r2SCAN meta-GGA gives Ba₃RhZn₂ (Pnma, orthorhombic) a Vzz at the Rh nucleus of 4.47 ×10²¹ V/m² and a Rh quadrupolar asymmetry parameter ηQ of 0.24. r2SCAN+rVV10 gives As₂SbSn₃ (Fmm2, orthorhombic) a mean atomic volume of 26.2 Å3/atom. HSE06 hybrid DFT predicts that double perovskite Ca₂MnO₆W has a computed bandgap energy of 3.07 eV. r2SCAN meta-GGA gives Y2RuCu (P4/mmm) an interband part of Im ε(ω) at a photon energy of 0.5 eV of 7.3, an interband part of Im ε(ω) at a photon energy of 0.75 eV of 17, an interband part of Im ε(ω) at a photon energy of 1 eV of 30, an interband part of Im ε(ω) at a photon energy of 1.25 eV of 31, an interband part of Im ε(ω) at a photon energy of 1.5 eV of 24 and an interband part of Im ε(ω) at a photon energy of 2 eV of 17. r2SCAN+rVV10 predicts that C10H12CuN2O8S2 (P21/c) has an average electron effective mass of 24.00 m_0. r2SCAN meta-GGA predicts that AlMoZr (Imma, orthorhombic) has a mean Bader charge on zirconium atoms of 1.26 e, a mean Bader charge on molybdenum atoms of -1.52 e and a mean Bader charge on aluminum atoms of 0.26 e. HSE06 hybrid DFT predicts that BaTi4S8 (R-3m) has a computed spin-resolved band gap (one channel) of 1.31 eV. r2SCAN meta-GGA predicts that B₄Ce₂Ni₅ (C2/m, monoclinic) has a Ce 5d partial density of states at the Fermi level per eV per Ce atom of 0.41, a Ce 4f partial density of states at the Fermi level per eV per Ce atom of 1.66, a Ni 3d partial density of states at the Fermi level per eV per Ni atom of 0.45 and a B 2p partial density of states at the Fermi level per eV per B atom of 0.18. r2SCAN meta-GGA predicts that Ni₁₃V₂ (P1̄, triclinic) has a magnetisation μ0M of 0.34 T and a spin polarisation at the Fermi level of -47 %. r2SCAN+U gives Ba3LaFe2O9 (P-3m1) a density of states at the Fermi level of 0.17 per eV per atom. r2SCAN+rVV10 predicts that Sb2Se (C2/m) has a CIE 1976 lightness of 80, an a* of -2, a CIELAB b* of -4 and a colour coordinate C* (CIELAB) of 4. r2SCAN meta-GGA gives NiPbSc (P6̄2m, hexagonal) an absorption cross section per unit volume of a small sphere in water from 400 to 700 nm of 11 μm²/μm³ and an absorption cross section per unit volume of a small sphere in water from 700 to 1350 nm of 3.6 μm²/μm³.